Calculated properties

compound, space group, system, expt., functional, remark, result
AlInO3, #194, "(10-10) surface, slab thickness = 11.3 Å", -, GGA-PBEsol, -, surface energy 1.1 J/m2
GaAlS3, #12, "(001) surface, slab thickness = 20.6 Å", -, GGA-PBEsol, -, ionization energy 6.5 eV
zircon TbVO4, -, -, -, GGA-PBEsol, -, largest spin moment on one atom 5.849 μB
matlockite-type BaFBr, P4/nmm, "neutral Br interstitial, 24-atom cell", -, WC, doubtful, net spin moment of the cell 0.333 μB; largest spin moment on one atom 0.122 μB
Zn2HfO4, #227, -, -, GGA-PBE, -, lattice constant a 8.771 Å
PtTe, #166, -, -, r2SCAN+rVV10, -, density of states within about 0.4 eV of the Fermi level 0.434 states/eV per atom
Al3V3N8, #174, "carbon-on-nitrogen substitution (next to 3 V), 12.5% C doping", -, GGA-PBE, -, spin polarisation near the Fermi level -1.00 %
ScGe2NbO8, #82, -, -, r2SCANh, -, computed widest gap near the Fermi level 4.238 eV; computed gap between filled and empty levels 4.238 eV
orthorhombic NiGe, Pnma, "(110) surface, 8.7 Å film", -, GGA-PBEsol, -, mean distance to the nearest neighbour 2.285 Å; distance between the film's outermost nuclei 7.838 Å; shortest distance between two atoms 2.232 Å
ordered In0.4Ga0.4Al0.2As, #8, -, -, GGA-PBEsol, -, density 5.160 g/cm³; mean distance to the nearest neighbour 2.486 Å; lattice constant a 13.67 Å; lattice constant b 4.122 Å; lattice constant c 10.11 Å; β of the conventional cell 119.4 °
ordered GaAs0.5Sb0.5, #156, "cadmium-on-gallium substitution (next to 3 As and 1 Sb), substituted fraction x = 1/18", -, GGA-PBE, -, lattice constant a 4.227 Å; lattice constant c 7.001 Å; mean distance from the doped site to its 4 nearest neighbours 2.701 Å; change in volume per atom 0.757 %
B2 TmZn, -, "(110) surface, slab thickness = 4.9 Å", -, DFT-LDA, -, density of states within about 0.2 eV of the Fermi level 5.396 states/eV per atom; spin polarisation near the Fermi level -85.66 %; largest spin moment on one atom 1.159 μB
ordered PbGe2.5Si2.5, #156, "neutral vacant silicon site (site 5 of 5), 36-atom supercell, referenced to the pure elements", -, GGA-PBEsol, -, formation energy -0.6 eV
Ru2Pt, #71, -, -, GGA-PBE, -, density of states within about 0.4 eV of the Fermi level 0.884 states/eV per atom
B20 RhSn, -, "(001) surface, slab thickness = 5.1 Å", -, GGA-PBEsol, -, density of states within about 0.2 eV of the Fermi level 0.557 states/eV per atom
rhombohedral Ca3SiO5, #160, "nitrogen-on-oxygen substitution (site 6 of 9), substituted fraction x = 1/15", -, GGA-PBEsol, -, lattice constant a 7.088 Å; lattice constant c 25.28 Å; mean distance from the doped site to its nearest neighbour 1.737 Å; change in volume per atom 0.675 %
HfSeTe, P3m1, "sheet, 2 layers", -, PW91, doubtful, work function 4.9 eV
BiSbSeTe2, #10, "freestanding sheet, 2 layers thick", -, r2SCAN+D3(BJ), -, hole mass (harmonic mean over directions) 0.431 m_e
Rb2SnF6, #147, "neutral vacant rubidium site, cell size N_atoms = 27", -, GGA-PBE, -, computed widest gap near the Fermi level 5.427 eV; computed gap between filled and empty levels 0.000 eV
Sn2ZrPtS4Se4, -, "neutral Sn-on-Se antisite (next to 2 Sn and 1 Zr) in a sheet, 36-atom cell", -, GGA-PBEsol, doubtful, work function 4.9 eV
orthorhombic Sb2Se3, Pnma, "sheet, 1 layer", -, MACE-MPA-0+D3(BJ) (machine-learned potential), -, cleavage energy 0.5 J/m2
TiSiC2, #160, "(11-20) surface, slab thickness = 4.8 Å", -, HSE, -, electron affinity 3.7 eV
bcc Fe, #229, "(111) surface, slab thickness = 5.7 Å", Fe (Im-3m): mean surface energy = 1.95 J/m², MEAM (force field), -, surface energy 2.5 J/m2
Ta2VC3, #15, "(010) surface, slab thickness = 4.6 Å", -, GGA-PBE, -, density of states within about 0.2 eV of the Fermi level 0.545 states/eV per atom